magnesium mercury zinc sulfide (MgHg2ZnS4) [R3m, rhombohedral] by DFT (r2SCAN) → energy of formation -0.73 eV/atom